When Ta substituting for In in chalcopyrite CuInS2 [I-42d] (1 in 8) is calculated with DFT-PBEsol (remark: doubtful: the moment doesn't fit the electron count, so bands are partly filled on this k-mesh), the cell spin magnetic moment is 1.778 μ_B and the largest local magnetic moment (spin contribution) is 0.745 μ_B.

When Zr5Te6 [#164] is calculated with DFT-PBEsol, the ΔEf is -0.96 eV per atom.